{"formula": "alpha-Al2O3", "sg": "R-3c", "case": "interstitial Fe, charge +3, spin 1/2, about Ci symmetry, nucleus: Al with 6 O at 1.80 to 1.97 Å and 1 Fe at 2.27 Å, 2.27 Å from the atom with the most spin, mean of 2 alike", "xc": "HSE06", "quadrupole coupling eQVzz/h of ²⁷Al [MHz]": -1.57, "field-gradient asymmetry η": 0.06, "net spin on the atom (in its Voronoi cell) [electrons]": -0.001}